rhombohedral MgGe2As2S2 in R-3m was studied in a calculation of masses (PBEsol's bands fitted to HSE06's, without spin-orbit coupling), where its electron Fermi-surface complexity factor calculated with the HSE06 hybrid functional equals 8.2, its n-type DOS effective mass m_d* at the HSE06 level equals 1.26 mₑ, its HSE06 electron effective mass along the lightest direction equals 0.26 mₑ, its HSE06 electron effective mass along the heaviest direction equals 0.52 mₑ, its smallest HSE06 direct gap between the first and second conduction bands near the band edge equals 0.64 eV and its assured electron complexity factor (HSE06) equals 8.2.
low-temperature Mg2NiH4 was studied in a calculation of masses (PBEsol's bands fitted to HSE06's, without spin-orbit coupling), where its electron Fermi-surface complexity factor calculated with the HSE06 hybrid functional equals 4.6, its n-type DOS effective mass m_d* at the HSE06 level equals 1.85 mₑ, its HSE06 electron effective mass along the lightest direction equals 0.44 mₑ, its HSE06 electron effective mass along the heaviest direction equals 1.13 mₑ, its smallest HSE06 direct gap between the first and second conduction bands near the band edge equals 0.13 eV and its assured electron complexity factor (HSE06) equals 4.6.
cubic LiBeSb in F-43m was studied in a calculation of masses (PBEsol's bands fitted to HSE06's, with spin-orbit coupling), where its electron Fermi-surface complexity factor calculated with the HSE06 hybrid functional equals 8.1, its n-type DOS effective mass m_d* at the HSE06 level equals 1.74 mₑ, its HSE06 electron effective mass along the lightest direction equals 0.43 mₑ, its HSE06 electron effective mass along the heaviest direction equals 0.43 mₑ, its smallest HSE06 direct gap between the first and second conduction bands near the band edge equals 0.23 eV and its assured electron complexity factor (HSE06) equals 8.1.
Within a calculation of masses (PBEsol's bands fitted to HSE06's, with spin-orbit coupling), monoclinic InAlTe3 in Cc is found to have an electron Fermi-surface complexity factor calculated with the HSE06 hybrid functional of 2.1, an n-type DOS effective mass m_d* at the HSE06 level of 0.51 mₑ, a HSE06 electron effective mass along the lightest direction of 0.22 mₑ, a HSE06 electron effective mass along the heaviest direction of 0.47 mₑ, a smallest HSE06 direct gap between the first and second conduction bands near the band edge of 0.16 eV and an assured electron complexity factor (HSE06) of 2.1.
Within a calculation of masses (PBEsol's bands fitted to HSE06's, without spin-orbit coupling), trigonal SrMg2P2 in P-3m1 is found to have an electron Fermi-surface complexity factor calculated with the HSE06 hybrid functional of 6.2, an n-type DOS effective mass m_d* at the HSE06 level of 1.32 mₑ, a HSE06 electron effective mass along the lightest direction of 0.28 mₑ, a HSE06 electron effective mass along the heaviest direction of 1.70 mₑ, a smallest HSE06 direct gap between the first and second conduction bands near the band edge of 1.66 eV and an assured electron complexity factor (HSE06) of 6.2.
rock-salt ZnO in Fm-3m was studied in DFT-HSE06, where its electron Fermi-surface complexity factor calculated with the HSE06 hybrid functional equals 1.0, its n-type DOS effective mass m_d* at the HSE06 level equals 0.23 mₑ, its HSE06 electron effective mass along the lightest direction equals 0.23 mₑ, its HSE06 electron effective mass along the heaviest direction equals 0.23 mₑ, its assured electron complexity factor (HSE06) equals 1.0 and its assured electron density-of-states effective mass (HSE06) equals 0.23 mₑ.
trigonal SrZn2N2 in P-3m1 was studied in DFT-HSE06, where its electron Fermi-surface complexity factor calculated with the HSE06 hybrid functional equals 0.9, its n-type DOS effective mass m_d* at the HSE06 level equals 0.17 mₑ, its HSE06 electron effective mass along the lightest direction equals 0.17 mₑ, its HSE06 electron effective mass along the heaviest direction equals 0.18 mₑ, its smallest HSE06 direct gap between the first and second conduction bands near the band edge equals 2.57 eV and its assured electron complexity factor (HSE06) equals 0.9.
TlCl in Cmcm was studied in a calculation of masses (PBEsol's bands fitted to HSE06's, with spin-orbit coupling), where its electron Fermi-surface complexity factor calculated with the HSE06 hybrid functional equals 2.6, its n-type DOS effective mass m_d* at the HSE06 level equals 0.67 mₑ, its HSE06 electron effective mass along the lightest direction equals 0.34 mₑ, its HSE06 electron effective mass along the heaviest direction equals 0.38 mₑ, its smallest HSE06 direct gap between the first and second conduction bands near the band edge equals 0.29 eV and its assured electron complexity factor (HSE06) equals 2.1.